DFT results

Calculations on P in an interstitial position in 4H-carborundum with DFT-HSE06 (remark: the guest may have taken a host atom's site) yield a distance from the P atom to its nearest neighbour, C (charge +5) of 1.75 Å.